{"formula": "B3C6PN2", "sg": "P1", "xc": "GGA-PBEsol", "average electron effective mass [m₀]": 0.41}
{"formula": "Fe2SeO6", "sg": "No. 136", "xc": "GGA-PBEsol", "remark": "not the ground state", "average DOS within approximately ±0.4 eV of the Fermi level [states/eV per atom]": 0.501, "spin polarization near the Fermi level [%]": -49.45, "largest atomic spin magnetic moment [μ_B]": 1.213}
{"formula": "AlGa2P2Sb", "sg": "No. 156", "case": "(11-20) surface plane, 6.0 Å thick", "xc": "GGA-PBEsol", "surface energy σ [J/m²]": 0.7}
{"formula": "Ag3PS4", "sg": "No. 31", "case": "(100) surface plane, 7.5 Å thick", "xc": "GGA-PBE", "remark": "doubtful: it includes the strain energy of another functional's geometry", "surface energy σ [J/m²]": 0.2}
{"formula": "gamma-InSe", "case": "substitutional tin impurity at the indium site (site 2 of 2), 1 out of 14", "xc": "PBE+D3(BJ)", "unit-cell edge length a [angstrom]": 4.036, "lattice constant c [angstrom]": 24.80, "average nearest-neighbor distance at the 4-coordinate dopant site [angstrom]": 2.754, "ΔV/V (per-atom volumes) [%]": 0.071}
{"formula": "GeSiO4", "sg": "I41md", "case": "B substituting for Ge, 1 in 6", "xc": "SCAN", "remark": "doubtful", "net spin magnetisation per cell [μ_B]": 0.467, "largest atomic spin magnetic moment [μ_B]": 0.170}
{"formula": "Au6CdZrS6", "sg": "R3", "xc": "GGA-PBEsol", "hole effective mass (harmonic mean over directions) [m₀]": 1.431}
{"formula": "L12 Fe3Ni", "sg": "Pm-3m", "case": "(111) surface, 4.1 Å film", "xc": "GGA-PBEsol", "magnetic moment [μ_B/atom]": 2.2}
{"formula": "InAgYNa", "case": "(110)-oriented slab, approximately 8 Å thick, with Zn on the outermost In sites", "xc": "r²SCAN", "vacuum work function [eV]": 3.2}
{"formula": "Ta2WMoSi8", "sg": "Cmm2", "case": "(010) surface, 12.0 Å film", "xc": "PET-OMat-S (machine-learned potential)", "surface energy σ [J/m²]": 2.0}
{"formula": "HfPt2S5Te", "sg": "Cm", "xc": "optB88-vdW", "formation energy per atom [eV atom⁻¹]": -0.8}
{"formula": "NbSiC2", "sg": "No. 186", "case": "(10-10) surface plane, 13.8 Å thick", "xc": "GGA-PBEsol", "remark": "doubtful: it includes the strain energy of another functional's geometry", "surface energy σ [J/m²]": 1.7}